When orthorhombic GaSc2Ge (space group Amm2) is calculated with r2SCAN, the net magnetic moment is 0.00 μB/atom.
When monoclinic SnCdAg2Te3S (space group Cm) is calculated with r²SCAN+rVV10, the net magnetic moment is 0.00 μB/atom.
We ran r²SCAN+rVV10 on cubic In4GeS4 (space group Pa-3) and found that its net magnetic moment is 0.00 μB/atom.
We ran r2SCAN on perovskite RuPbO3 (space group Pnma) and found that its net magnetic moment is 0.40 μB/atom.
When orthorhombic Sc3BO6 (space group Cmc2_1) is calculated with HSE06, the net magnetic moment is 0.00 μB/atom.
When ZnTeO4 (space group P2/c) is calculated with r²SCAN+rVV10, the net magnetic moment is 0.00 μB/atom.
We ran r2SCAN on La3Ag2Tl (space group P-3m1) and found that its net magnetic moment is 0.07 μB/atom.
We ran r2SCAN on C15 CaPd2 (space group Fd-3m) and found that its net magnetic moment is 0.00 μB/atom.
When tetragonal Nb2Ti2BaO6 (space group I4/mmm) is calculated with r2SCAN, the net magnetic moment is 0.00 μB/atom.
When cubic Sn7Ru3 (space group Im-3m) is calculated with r2SCAN, the net magnetic moment is 0.00 μB/atom.
When monoclinic WMgO4 is calculated with HSE06, the net magnetic moment is 0.00 μB/atom.
We ran optB86b-vdW on orthorhombic In3Mg5 (space group Cmmm) and found that its net magnetic moment is 0.00 μB/atom.
We ran PBEsol on half-Heusler SnAuMg and found that its net magnetic moment is 0.00 μB/atom.
When monoclinic Hf6N5 (space group C2/m) is calculated with r2SCAN, the net magnetic moment is 0.00 μB/atom.
We ran r²SCAN+rVV10 on tetragonal ZnCuAgGeTe4 (space group I-4) and found that its net magnetic moment is 0.00 μB/atom.
We ran r²SCAN+rVV10 on orthorhombic Bi4Se3S3 (space group Pmc2_1) and found that its net magnetic moment is 0.00 μB/atom.
We ran r2SCAN on Sr2ZnO3 (space group C2/c) and found that its net magnetic moment is 0.00 μB/atom.
We ran r²SCAN+rVV10 on double perovskite BiNaCs2Cl6 and found that its net magnetic moment is 0.00 μB/atom.
We ran HSEsol on cubic CdMg3Te4 (space group P-43m) and found that its net magnetic moment is 0.00 μB/atom.
When hexagonal Pt3Co13 (space group P-6m2) is calculated with PBEsol, the net magnetic moment is 1.43 μB/atom.
We ran r²SCAN+rVV10 on monoclinic SnPdSe3 (space group C2/m) and found that its net magnetic moment is 0.00 μB/atom.
When cubic InAgLi2 (space group F-43m) is calculated with r2SCAN, the net magnetic moment is 0.00 μB/atom.
When Ni3In (space group Pm-3m) is calculated with r2SCAN, the net magnetic moment is 0.23 μB/atom.
We ran r²SCANh on orthorhombic CdMgO2 (space group Pna2_1) and found that its net magnetic moment is 0.00 μB/atom.